compound  case  theory  remark  bond strength (BDE, 0 K) [eV]
gas-phase dissociation tBuCl → CH3CClCH3 + CH3  parent molecule: tert-butyl chloride  B2GP-PLYP-D3(BJ)//ωB97X-D3(BJ)  not checked against measurements  3.58
the gas-phase dissociation Sn(hmds) → Sn + hmds  hmds: bis(trimethylsilyl)amido  ωB97M-V//ωB97X-D3(BJ)  not checked against measurements; an atom's spin-orbit lowering may be too small  3.22